Calculated properties

CrTaC2 (space group P4/mmm, tetragonal), (110) slab, 4.3 Å thick by HSE06 (remark: doubtful) → near-E_F spin polarization 30.07 %, highest spin moment of any atom 2.477 μB
Co2PdNi (space group P3m1, trigonal), substitutional Cu on the Pd site (Cu_Pd) (next to 3 Co and 9 Pd), 12.5% Cu-doped by r2SCAN → near-E_F spin polarization -65.07 %, total spin magnetic moment of the cell 36.39 μB, highest spin moment of any atom 2.045 μB
TaCo3 (space group I4/mmm, tetragonal), substitutional Pd on the Co site (Pd_Co) (site 3 of 3), sublattice concentration 1/24 by optPBE-vdW → near-E_F spin polarization -23.39 %, highest spin moment of any atom 0.735 μB
CoPtPdNi (space group I-4m2, tetragonal), (100) slab, 5.6 Å thick by BLYP (remark: doubtful) → near-E_F spin polarization -69.29 %
ScZnVO4 (space group Imma, orthorhombic), substitutional F on the O site (F_O) (next to 2 Sc, 1 V and 1 Zn), sublattice concentration 1/16 by r2SCAN → near-E_F spin polarization 99.98 %, total spin magnetic moment of the cell 9 μB, highest spin moment of any atom 1.828 μB
Rb2VCl5Br (space group I4mm, tetragonal), neutral interstitial vanadium, 36-atom host supercell by r²SCAN+D3(BJ) → near-E_F spin polarization 99.86 %, total spin magnetic moment of the cell 9 μB
alpha-Sn (space group Fd-3m), Fe substituting for Sn, 6.25% Fe by HSE06 (remark: doubtful) → near-E_F spin polarization 16.42 %
CaV2Ga4 (space group I4/mmm), neutral V vacancy, 28-atom cell by PBEsol (remark: doubtful) → near-E_F spin polarization -0.69 %, total spin magnetic moment of the cell 3.683 μB, highest spin moment of any atom 1.598 μB
RhNi4 (space group I4/m, tetragonal) by r2SCAN → near-E_F spin polarization -68.22 %, highest spin moment of any atom 0.813 μB
DyAl3, (111) film, approx. thickness 7 Å, La instead of the outermost Dy by HSE06 (remark: doubtful) → near-E_F spin polarization -0.36 %
RuCo2Ga4 (space group I4/mmm) by PBEsol → near-E_F spin polarization 3.71 %
InCrO2 (space group R-3m, rhombohedral), (11-20) slab, 9.0 Å thick by PBEsol → near-E_F spin polarization 63.32 %, highest spin moment of any atom 2.386 μB
Ba3ScFe2O9 (space group P-3m1, trigonal) by r2SCAN (remark: doubtful) → near-E_F spin polarization 54.59 %
FePt3Ni4 (space group Immm), (010) surface, 9.4 Å film by r2SCAN (remark: doubtful) → near-E_F spin polarization -73.68 %
Ni3In (space group P63/mmc), Ca substituting for In, 1 in 6 by r2SCAN (remark: doubtful: the average over energy may be far from the value at the Fermi level itself, and can even change the other way) → near-E_F spin polarization -44.14 %
Ti2Rh2CoCuAl2 (space group P-4m2, tetragonal), substitutional Ni on the Co site (Ni_Co), sublattice concentration 1/4 by PBEsol (remark: doubtful: the cells may be in different spin or electronic states, so their differences needn't come from the stated change) → near-E_F spin polarization 6.65 %, total spin magnetic moment of the cell 2.727 μB
Ru2PtNiAl4 (space group P4mm, tetragonal), substitutional Mn on the Ru site (Mn_Ru) (14-fold site), sublattice concentration 1/8 by HSE06 → near-E_F spin polarization -5.96 %, highest spin moment of any atom 4.001 μB
CaMnSb2 (space group P4/nmm, tetragonal) by r2SCAN (remark: not the ground state) → near-E_F spin polarization -25.54 %, highest spin moment of any atom 4.387 μB
Ru2CoAl3 (space group P4/mmm, tetragonal), (101) slab, 8.4 Å thick by HISS → near-E_F spin polarization 15.76 %, highest spin moment of any atom 1.664 μB
Ti4Al3, (0001) film, approx. thickness 11 Å, In instead of the outermost Al by r2SCAN → near-E_F spin polarization 0.99 %, highest spin moment of any atom 1.197 μB
ScHfPd6 (space group P4/mmm, tetragonal), substitutional Co on the Pd site (Co_Pd) (next to 8 Pd and 4 Sc), sublattice concentration 1/24 by PBEsol → near-E_F spin polarization -37.60 %, total spin magnetic moment of the cell 1.731 μB, highest spin moment of any atom 1.453 μB
FeGa4Al (space group I4/mcm, tetragonal), substitutional In on the Al site (In_Al), sublattice concentration 1/4 by TASK (remark: doubtful) → near-E_F spin polarization -35.72 %, total spin magnetic moment of the cell 6.642 μB, highest spin moment of any atom 2.036 μB
VSnSSe3 (space group Pm, monoclinic), sheet, 2-layer by r²SCAN+D3(BJ) (remark: doubtful) → near-E_F spin polarization 56.11 %
YNiO3 (space group R-3c, rhombohedral), neutral Ni antisite on the Y site (Ni_Y), 40-atom host supercell by r2SCAN (remark: doubtful) → near-E_F spin polarization 5.55 %
Ca7ZnRu2O12 (space group R32, rhombohedral) by PBEsol → near-E_F spin polarization -74.02 %, highest spin moment of any atom 1.335 μB, ΔE_mix vs. R-3c Ca4RuO6 and R-3c Zn4RuO6 -25.43 meV atom⁻¹
Pd5Ni (space group R32, rhombohedral), (10-10) slab, 6.7 Å thick by HSE06 (remark: doubtful) → near-E_F spin polarization -61.76 %
FeCoNi4 (space group Pmm2, orthorhombic), (110) slab, 4.0 Å thick by HSE06 (remark: doubtful) → near-E_F spin polarization -1.13 %
ScHfCu, (100) film, approx. thickness 8 Å, Au instead of the outermost Cu by PBEsol → near-E_F spin polarization 0.44 %
Ti5V3Al2N6 (space group P3m1, trigonal), substitutional Mn on the vanadium site (Mn_V) (site 1 of 3), 16.7% Mn-doped by r²SCAN+rVV10 (remark: doubtful) → near-E_F spin polarization 8.93 %, total spin magnetic moment of the cell 4.317 μB, highest spin moment of any atom 3.824 μB
Ti2PtNiCu2Al2 (space group P-4m2), neutral Ti-on-Ni antisite, 32-atom cell by r2SCAN → near-E_F spin polarization -3.48 %
RhCo2Ni2Al5 (space group P4/mmm), (110) surface, 6.1 Å film by HSE06 (remark: doubtful) → near-E_F spin polarization 1.22 %
EuHg (space group Pm-3m, cubic), (110) slab, 13.4 Å thick by r2SCAN → near-E_F spin polarization 28.40 %, highest spin moment of any atom 7.024 μB